Computed values

YSc7N8 in Fm-3m, neutral Sc vacancy (site 1 of 2), 32-atom cell, from the pure elements; PET-OMat-S (machine-learned potential); E_f 8.8 eV
Hg2Zn2Se3Te in P-4m2, neutral F interstitial, 32-atom cell, from the pure elements; SevenNet-l3i5 (machine-learned potential); E_f -2.0 eV